First-principles data

formula; symmetry; functional; softest optical mode frequency at q = 0 (negative if unstable) [1/cm]
Li2BrI; I-42d; SevenNet-l3i5 (machine-learned potential); 46.83
monoclinic ZnCd2SeTe2; Cm; Stillinger-Weber (force field); 69.30